Pt2CuAl5 (Pm, #6) by DFT-PBEsol => frequency of the lowest Γ-point optical mode (negative values denote imaginary frequencies) 72.80 cm-1, EPC constant λ 0.455, mean free path of electrons at 300 K 7.890 nm